First-principles data

| formula | theory | remark | result |
|---|---|---|---|
| the gas-phase ligand exchange ZrF4 + SiH2Cl2 → ZrClF3 + SiH2ClF | CCSD(T)//ωB97X-D3(BJ) | not checked against measurements | heat of reaction ΔH at 298 K -26.0 kJ/mol |
| gas-phase reaction Al(CH3CH(CH2)CH3)2(CH2CHCH2) → Al(CH3CH(CH2)CH3)2 + CH2CHCH2 | CCSD(T)//PBE0-D3(BJ) | not checked against measurements; the program warned about an electronic state | ΔH_rxn at 298 K 285.4 kJ/mol |
| gas-phase reaction WBr3 → WBr2 + Br | RPBE//PBE0-D3(BJ) | not checked against measurements; a ground state's spin is unsure | ΔH_rxn at 298 K 346.8 kJ/mol |
| the gas-phase reaction GaCl2(NEtMe) → GaHCl2 + MeN=CHMe | PBE0-D3(BJ) | not checked against measurements | heat of reaction at 298 K (ΔH, negative if exothermic) 117.3 kJ/mol; ΔS_rxn at 298 K and 1 bar 164 J/(mol K) |
| gas-phase reaction Te(OEt)2 → TeH(OEt) + MeCHO | CCSD(T)//PBE0-D3(BJ) | not checked against measurements | heat of reaction at 298 K (ΔH, negative if exothermic) 47.0 kJ/mol |
| gas-phase reaction BHBr2 → BBr2 + H | RPBE//PBE0-D3(BJ) | not checked against measurements | ΔH_rxn at 298 K 400.5 kJ/mol |
| reaction RhCl(CO)2(g) + SiH2Cl2(g) → Rh(SiHCl2)(CO)2(g) + HCl(g) | r2SCAN-D4//ωB97X-D3(BJ) | not checked against measurements | heat of reaction ΔH at 298 K 15.6 kJ/mol |
| gas-phase reaction AlH2(CH3O) → AlH3 + HCHO | PBE0-D3(BJ) | the same calculation in ωB97M-V missed its lab check | ΔH_rxn at 298 K 229.4 kJ/mol; ΔS_rxn (298 K, 1 bar) 131 J/(mol K) |